{"formula": "Sr2Zn3O5", "sg": "No. 71", "case": "(112) surface", "xc": "r²SCAN", "E_surf [J/m2]": 1.0}
{"formula": "AcHg2In", "sg": "No. 225", "xc": "r2SCAN+rVV10", "E_form [eV/atom]": -0.5}
{"formula": "Th4Rh12Ga", "sg": "No. 229", "xc": "r²SCAN", "average volume per atom [A^3/atom]": 17}
{"formula": "HgGaSbTe", "sg": "No. 160", "xc": "r2SCAN+rVV10", "r2SCAN BTE mean free path Λ_50 at 50% thermal conductivity accumulation at room temperature [nm]": 14.1, "Γ_4ph/Γ_total of heat-carrying phonons at room temperature (r2SCAN, BTE) [%]": 30.0}
{"formula": "Ti5Sn2C3", "sg": "No. 166", "case": "(01-18) surface", "xc": "r²SCAN", "E_surf [J/m2]": 1.9}
{"formula": "MnSb2O6", "sg": "P321", "xc": "r2SCAN+U", "crystal density [g/cm^3]": 6.13, "decomposition energy (negative if stable) [meV/atom]": -39}
{"formula": "Sc3CrO6", "sg": "No. 148", "xc": "r2SCAN+U", "remark": "the magnetic order is undecided", "highest magnetic moment on any atom [Bohr magnetons]": 2.46, "μ_0M [T]": 0.31, "energy of the lowest non-ferromagnetic order relative to the ferromagnetic state [meV per magnetic atom]": 0.0}
{"formula": "ZnMnF6", "sg": "No. 148", "xc": "Boltzmann equation in r2SCAN+U", "remark": "without scattering by spins", "r2SCAN+U Boltzmann-transport phonon thermal conductivity anisotropy factor (highest/lowest direction) at room temperature": 1.37, "r2SCAN+U BTE phonon thermal conductivity κ_ph in the direction of poorest heat conduction at room temperature [W/m·K]": 4.77, "average lattice thermal conductivity at room temperature (r2SCAN+U) [W/m·K]": 5.35}
{"formula": "Sc6Sn2O", "sg": "No. 164", "xc": "r²SCAN", "crystal density [g/cm^3]": 4.84, "decomposition energy (negative if stable) [meV/atom]": 6, "atomization energy per atom [eV/atom]": 4.89, "Fermi-level density of states [per eV per atom]": 0.56}
{"formula": "ZnPtO3", "sg": "R-3", "xc": "r2SCAN+rVV10", "net magnetization [μ_B/atom]": 0.0}
{"formula": "Zr2CoCuSn2", "sg": "I-42d", "xc": "r²SCAN", "crystal density [g/cm^3]": 7.76, "decomposition energy (negative if stable) [meV/atom]": -81, "atomization energy per atom [eV/atom]": 4.95}
{"formula": "Dy4Ni2Hg5", "sg": "No. 10", "xc": "r2SCAN+rVV10", "E_form [eV/atom]": -0.5}